[DFT-r2SCAN] Pd4AuIn in C2/m, -0.8% biaxial strain in the (001) plane: electronic DOS in a window of about ±0.2 eV centered on the Fermi energy = 0.410 states/eV per atom, E_strained − E_unstrained = 1.134 meV atom⁻¹, average of the two in-plane principal stresses (tension taken as positive) = -1.418 GPa
[MACE-MPA-0 (machine-learned potential)] Pb₃ZnSe₂Te₂ in Cmmm: bulk elastic modulus = 40 GPa